Computed values

According to rev-vdW-DF2, parallel-stacked bilayer MoSi2N4 (AbBcBbA BcCaCcB) (with -2% biaxial strain applied, stacking notation starts at the bottom, capitals mark anions) (remark: not checked against measurements) has an interlayer spacing between the facing atomic planes of 2.998 Å, an electrostatic potential step (vacuum above minus below) of 107.3 mV, an interlayer shear mode of rigid layers of 16.4 cm-1, an interlayer breathing mode of rigid layers of 32.2 cm-1 and a mean electrostatic potential at the upper layer's atoms minus the lower's of 104.8 mV. At the optB86b-vdW level, a parallel bilayer of GaSe-type GaTe in AbbA BccB stacking (sites lettered from the bottom, anions in capitals) (remark: not checked against measurements; sensitive to the choice of valence shells) shows an interlayer spacing between the facing atomic planes of 3.400 Å.